Simulation summary

Ba3MgO (Pm-3m, cubic), -1% (001) biaxial strain; optB88-vdW; V/N: 34.0 Å³/atom
Pb3CdS4 (C2/m, monoclinic); GGA-PBEsol (remark: doubtful); one-third of the trace of the high-frequency dielectric tensor: 14.99; mean long-wavelength refractive index: 3.871
SrAg2Se2 (P-3m1, trigonal); N12; V/N: 24.2 Å³/atom
Rh2CuGa (Fm-3m, cubic); GGA-PBEsol; D(E) averaged from about 0.2 eV below to about 0.2 eV above EF: 0.992 states/eV per atom; mean Fermi velocity ⟨vF⟩: 3.474 10⁵ m/s; G_Hill: 83.88 GPa; Hill Young's modulus EH: 223.3 GPa; elastic constant C11: 281.0 GPa; elastic constant C12: 190.4 GPa
BaPbF2Br2 (P4mm, tetragonal); r²SCAN; V/N: 23.8 Å³/atom
YPt (P6_3/mmc, hexagonal); GGA-PBEsol (remark: without LO-TO splitting); ω_max(Γ): 185 cm⁻¹
ScBiSb2Se2Te4 (Pm, monoclinic); PET-MAD-S 1.6+D3(BJ) (machine-learned potential) (remark: without LO-TO splitting); ω_max(Γ): 226 cm⁻¹
Mg3VO4 (P2/c, monoclinic); evGW0@r²SCAN; computed minimum direct energy gap: 3.412 eV
MoRhNi (P6_3/mmc, hexagonal), using the TaRhNi cell parameters; HSE (remark: doubtful; without LO-TO splitting); ω_max(Γ): 241 cm⁻¹
NaNbO3 (P4mm, tetragonal); AM05 (remark: doubtful; without LO-TO splitting); ω_max(Γ): 651 cm⁻¹
Ta4AlGe (I422); GGA-PBEsol; D(E) averaged from about 0.4 eV below to about 0.4 eV above EF: 0.620 states/eV per atom
Pb5S2Se3 (I4/mmm, tetragonal), +3% biaxial (001) strain at constant perpendicular cell length; GW (G0W0@HSE06); computed band gap Eg: 0.94 eV
Zr3Co4Zn (R-3m, rhombohedral); r²SCAN+rVV10; computed band gap Eg: 0.00 eV
MoAs (P4/nmm, tetragonal), using the MoSi cell parameters; GGA-PBEsol; basal-plane resistivity scaling figure of merit (ρ0λ): 7.968 10⁻¹⁶ Ω m²; c-axis resistivity–mean free path product: 10.76 10⁻¹⁶ Ω m²
Ca2NbN3 (C2/c); r²SCAN+D3(BJ)-ATM; direction-averaged hole mass mh (harmonic mean): 0.585 mₑ
YZnGa (P6_3mc, hexagonal), pressurized to 12 GPa; HSE; V/N: 17.9 Å³/atom